Calculated properties

With r2SCAN+rVV10, we obtain for orthorhombic InLiFr2As2 (Ibam, No. 72) a mean Bader atomic volume of francium of 42.4 Å³, a mean Bader atomic volume of lithium of 4.2 Å³, a mean Bader atomic volume of indium of 21.6 Å³ and a mean Bader atomic volume of arsenic of 40.3 Å³.
With DFT-r2SCAN, we obtain for Cr2MnAl (P4mm) a mean Bader atomic volume of chromium of 13.5 Å³, a mean Bader atomic volume of manganese of 15.0 Å³ and a mean Bader atomic volume of aluminum of 11.4 Å³.
With DFT-r2SCAN, we obtain for cubic InPd6Y12 (Im-3, No. 204) a mean Bader atomic volume of yttrium of 21.0 Å³, a mean Bader atomic volume of palladium of 31.6 Å³ and a mean Bader atomic volume of indium of 48.9 Å³.
Calculations on monoclinic Cu4Ir2La3 (C2/m, No. 12) with DFT-r2SCAN yield a mean Bader atomic volume of lanthanum of 21.4 Å³, a mean Bader atomic volume of iridium of 26.6 Å³ and a mean Bader atomic volume of copper of 17.6 Å³.